formula; case; functional; total magnetic moment per atom [μ_B/atom]
BiPdGd; (110)-cut slab, around 12 Å in thickness; DFT (r2SCAN); 2.34